DFT results

| formula | space group | case | functional | calculated energy gap [eV] |
|---|---|---|---|---|
| RbLiBr$_{2}$(100) surface | P4/nmm, tetragonal | 10.0 Å thick | DFT-HSE06 | 5.40 |
| Cs$_{4}$TlCl$_{5}$(110) surface | I4, tetragonal | 15.1 Å thick | DFT-HSE06 | 4.99 |
| Rh$_{3}$Ga | Pmmn, orthorhombic | - | SOGGA | 0.00 |
| BaSrAu$_{4}$(11$\bar{2}$0) surface | P6/mmm, hexagonal | 7.1 Å thick | PBEsol+D3(BJ) | 0.00 |